Q: What does r2SCAN molecular dynamics give for the recoil ejection of SiCl from the surface of Cl-passivated Si(111) (one Cl per top-layer Si) (single trajectory, recoil energy 8.435 eV, whole SiCl group kicked along the outward surface normal, 3 Si–Si bonds to the surface, group's Si atom 2.06 Å below the topmost atom, 1.15 nm² cell, 0 K)?
A: The net restoring force F acting on the recoiling SiCl at 140.08 fs is 0.35 eV/Å.